Computed values

PtPdIn (010) surface in C2/m, #12, film thickness 8.2 Å by r²SCAN+SOC (remark: doubtful: it includes the strain energy of another functional's geometry) -> E_surf 1.45 J/m²
IrAsTe (001) surface in P2_1/c, #14, film thickness 9.3 Å by r2SCAN -> E_surf 0.97 J/m²
CsPbBr3 (100) surface in Cmcm, #63, film thickness 8.9 Å by HSE06 -> E_surf 0.14 J/m²
FeCo3 in R-3m, (11-20) surface, 4.9 Å film by SevenNet-0 (machine-learned potential) -> E_surf 2.25 J/m²
Mg6Ga5Al in Immm, (001) surface, 6.4 Å film by SCAN+rVV10 (remark: doubtful: it includes the strain energy of another functional's geometry) -> E_surf 0.86 J/m²
YNi4Ga2Al (10-10) surface in R-3m, #166, film thickness 3.5 Å by PBEsol -> E_surf 1.83 J/m²
MgPb2S3 (11-20) surface in P-3m1, #164, film thickness 12.0 Å by MS1 (remark: doubtful: it includes the strain energy of another functional's geometry) -> E_surf 0.28 J/m²
Ba2Si (001) surface in Pnma, #62, film thickness 5.0 Å by WC (remark: doubtful: it includes the strain energy of another functional's geometry) -> E_surf 0.35 J/m²